{"formula": "Ru(0001)-(2×2) with 0.25 ML of O in hcp sites", "case": "Cl atom (in Cl4Mo; bonded to Mo) of reacted MoCl5 (split into Cl4Mo (on Ru) and Cl (on Ru)), at a coverage of 0.99/nm²", "xc": "RPBE ΔSCF on r²SCAN+rVV10 geometries", "remark": "its lab check passed, but had no case like this; other products may be lower", "BE(Cl 2p3/2) relative to the Fermi edge with single-line experimental calibration [eV]": 197.45}
{"formula": "NH2/NH-terminated amorphous Si3N4 (4.3 NH2/nm², 4.3 NH/nm²)", "case": "reaction N-H* + HfCl4 → N-HfCl3* + HCl at a full inhibitor layer of butanoic acid (bound by nPrCOOH + NH2* → C4H7O2* + NH3; 4.3 per nm²), less one molecule per cell,, 1.16 nm² surface unit cell, gas-phase pressure of 10 Pa", "xc": "transition-state theory on ωB97M-V//r²SCAN+rVV10", "remark": "not checked against measurements; its edge-sharing tetrahedra may be unusually reactive; one patch of a glass that a learned potential made; the slab has a lower form; with estimated vibrations", "Arrhenius activation energy for reaction from the adsorbed state (250 °C) [eV]": 1.79, "common logarithm of the forward reaction rate coefficient (per second, from the adsorbed state) at 250 °C": -4.1, "log10 of the reverse rate constant in s⁻¹ at 250 °C": 6.6, "log10 γ (γ = reaction probability per collision) at 250 °C": -5.6}
{"formula": "the gas-phase reaction W(O)Me4 → W(O)Me3 + Me", "xc": "a collision-limit estimate on ωB97M-V//PBE0-D3(BJ)", "remark": "not checked against measurements", "maximum possible log10 k∞ at 200 °C, k∞ in s⁻¹": -1.2, "maximum possible log10 k∞ at 300 °C, k∞ in s⁻¹": 2.4, "maximum possible log10 k∞ at 400 °C, k∞ in s⁻¹": 4.9}
{"formula": "non-crystalline In–Ga–Zn oxide with [In]:[Ga]:[Zn] = 10:1:1", "case": "O atom (of a hydroxyl; neighbours In at 2.18 Å (which has 5 O), In at 2.19 Å (5 O); H at 0.982 Å; 0.98 Å from the defect) at interstitial H (charge +1; as a hydroxyl; nearest metals In at 2.6 Å, In at 2.6 Å, In at 3.0 Å, In at 3.1 Å and In at 3.2 Å)", "xc": "r²SCAN with a full core hole", "remark": "such values missed their lab check; a learned potential made the glass; includes a lasting rearrangement of the glass", "O K-edge XAS onset shift vs. the same atom in the defect-free structure [eV]": 1.95, "O K-edge absorption centroid shift relative to the same atom without the defect [eV]": 1.20}
{"formula": "clean Si(001) 2×1 surface, four-dimer cell", "case": "reaction PH3(g) → PH2* + H* (dissociative adsorption) at the two atoms of one dimer (bare Si and bare Si), 1.18 nm² slab cell", "xc": "r²SCAN+rVV10", "remark": "this method missed its lab check on barriers", "activation barrier from the adsorbed state [eV]": 0.71, "ETS − E(separated reactants) [eV]": -0.58, "barrier for the reverse reaction [eV]": 1.81}
{"formula": "Hf0.5Zr0.5O2 (polar orthorhombic Pca2₁) doped with Dy on 6.25% of the cation sublattice and charge-balanced by vacancies on 1.56% of O sites", "case": "stress-free, one SQS (Hf15Zr15Dy2O63), homogeneous switching, polar layers become spacers and spacers become polar", "xc": "r2SCAN meta-GGA", "remark": "the same calculation in r2SCAN+rVV10 missed its lab check; real films switch at far lower fields", "intrinsic switching field from the maximum slope of the energy path, forward [MV/cm]": 10.7, "backward intrinsic coercive field (maximum-slope estimate from the switching path) [MV/cm]": 8.5}
{"formula": "gaseous SiFBrI2", "case": "name: bromofluorodiiodosilane", "xc": "ωB97M-V//ωB97X-D3(BJ)", "I 5p contribution to the hole orbital after ionisation without geometry relaxation [%]": 97, "rms radius of the orbital vacated by ionization without geometry relaxation [Å]": 2.5}
{"formula": "CHCHCHCH adsorbed on the Si-terminated (112) surface of tetragonal MoSi2", "xc": "optB88-vdW//rev-vdW-DF2", "remark": "the same calculation in rev-vdW-DF2 missed its lab check", "ΔE_form (ref. CH4(g) and H2(g)) [eV]": 4.11}
{"formula": "Y-doped wurtzite AlN with Y on 16.7% of cation sites", "case": "zero stress, one Al40Y8N48 SQS supercell, best unconstrained minimum-energy path found for switching 48 f.u.", "xc": "r²SCAN+rVV10", "V‡ per cation site [Å^3]": 23.16, "(c/a)_TS": 1.578, "calculated VBM–CBM gap (at the transition state) [eV]": 3.5}
{"formula": "gaseous C8H24O12Si8 (SMILES C[Si]12O[Si]3(C)O[Si]4(C)O[Si](C)(O1)O[Si]1(C)O[Si](C)(O2)O[Si](C)(O3)O[Si](C)(O4)O1)", "case": "from the crystal with space group R-3, 1 formula unit per primitive cell", "xc": "rev-vdW-DF2", "dipole moment magnitude [D]": 0.00, "average Si–O bond length [Å]": 1.639, "average Si–C bond length [Å]": 1.846}
{"formula": "initially unpassivated NiAl(110) with fluorine adsorbed to an areal density of 8.7 atoms/nm²", "case": "reaction 1/2 F2(g) → F(surface), lateral cell area of 0.92 nm²", "xc": "r²SCAN+rVV10", "remark": "this method missed its lab check; a rebuilt layer, which a real surface needn't reach", "mean ΔE_rxn from zero up to this coverage [eV]": -4.36, "interval-averaged reaction energy (coverage from 4.3/nm² to the current coverage) [eV]": -4.58}
{"formula": "H-covered Ge(001)-2×1, with its top layer of Si", "case": "band of the bend of H bonded to two Si (the lower in wavenumber of 2 such; one mode per cell) at the reacting site after the step H* + H* → H2(g) (with both atoms from the first of two neighbouring top atoms that aren't dimerised (SiH-H and SiH-H); each site atom also has an outer H), lateral cell size 2.6 nm²", "xc": "r²SCAN+rVV10", "remark": "the product may have lower forms", "harmonic frequency [1/cm]": 565, "ν̃_harm with H replaced by ²H [1/cm]": 400}